Calculated properties

Within r²SCAN, LaYSi in #139 is found to have a real part ε_1 of the complex permittivity for 633 nm light of 0.66 and an imaginary permittivity ε″ at 633 nm of 18. Within r²SCAN, CaRh3GaSn in #187 is found to have a real part ε_1 of the complex permittivity for 633 nm light of -6.6 and an imaginary permittivity ε″ at 633 nm of 17.